Computed values

Formula, System, Method, Remark, Calculated direct band gap [eV]
Ga2 Se1 Te1, "2D sheet, 2L, parallel, top-layer Se over bottom-layer Te", HSE06@PBE, -, 1.552
MoTe2, "sheet, two layers, turned 180°, Te over Mo", MS2, -, 1.094
Ge2 S5 Sb2, "2D sheet, 2L, parallel, top-layer S over bottom-layer Sb", PBE0@PBE, -, 1.372
Se1 Te1 W1, "2D sheet, bilayer, 180° twist, Te on top of Se", SCAN, -, 0.808
Bi2 Se1 Te2, "2D sheet, 2L, parallel, top-layer Te over bottom-layer Bi", HSEsol, -, 1.010
gallium selenide, "2D sheet, 2L, θ = 180°, Se-over-hollow registry", DFT-LDA, -, 1.348
magnesium iodide, "2D sheet, parallel-stacked bilayer, I on top of I", HSE06 hybrid DFT, -, 4.954
cadmium chloride, "2D sheet, bilayer, 180° twist, Cl on top of Cd", MS2, -, 4.261
antimony selenide, "2D sheet, 2L, θ = 180°, Se aligned over a deeper Se atom", revPBE+D3(BJ), -, 0.398
Sb2 Sn1 Te4, "2D sheet, bilayer, 0° twist, Te over deeper-lying Te", DFT-LDA, -, 0.348
Bi1 In1 Se1 Te2, 2D sheet, SCAN, -, 0.984
Bi1 Ge2 Sb1 Se5, "2D sheet, 2L, θ = 180°, Se aligned over a deeper Se atom", HSE06 hybrid DFT, -, 0.713
tin disulfide, 2D sheet, HSE06+D3(BJ), -, 2.724
Bi1 Sb1 Se3, "2D sheet, 180°-twisted bilayer, Se-on-Se stacking", HSE06 hybrid DFT, -, 1.072
indium monosulfide, "2D sheet, 2L, θ = 180°, S-over-hollow registry", HSE06 hybrid DFT, -, 2.222
PbI2, "sheet, two layers, turned 180°, I over a deeper I", HSEsol, -, 3.144
Mo1 Se1 Te1, "2D sheet, 2L, parallel, top-layer Te over bottom-layer Mo", HSE06@PBE, -, 1.326
C1 S1 Si1 Sn1, 2D sheet, GGA-PBEsol, -, 1.110
SnBiSbS4, "sheet, two layers, parallel, S over S", PBE0@PBE, -, 1.664
S1 Te1 W1, 2D sheet, r2SCAN meta-GGA, -, 1.801
Sb2 Se1 Te2, "2D sheet, bilayer, 180° twist, Te on top of Se", PBE+D3(BJ), -, 0.415
InSe, "sheet, two layers, turned 180°, Se over Se", HSE06 hybrid DFT, -, 2.035
bismuth telluride, "2D sheet, 180°-twisted bilayer, Te-on-Te stacking", HSE06 hybrid DFT, -, 1.351
tin zinc selenide SnZnSe2, "2D sheet, 180°-twisted bilayer, Se-on-Se stacking", HSE03, -, 1.164
MoS2, "sheet, two layers, turned 180°, S over Mo", HSE03, -, 2.174
tungsten ditelluride, "2D sheet, parallel-stacked bilayer, Te on top of Te", r2SCAN meta-GGA, -, 1.206
Bi1 Sb1 Se1 Te2, "2D sheet, bilayer, 180° twist, Te on top of Se", DFT-LDA, -, 0.547
tungsten disulfide, "2D sheet, 2L, θ = 180°, S-over-hollow registry", DFT-LDA, -, 1.894
Sb2 Se2 Te1, 2D sheet, DFT-LDA, -, 1.022
tungsten diselenide, 2D sheet, HSE06@PBE, "doubtful: the step to a band edge, which was taken from another method's bands, may not hold here", 2.281
S1 Se1 Zr1, "2D sheet, bilayer, 180° twist, Se on top of Zr", HSE06 hybrid DFT, -, 1.986
BeSiCS, sheet, PBE+D3(BJ), -, 1.790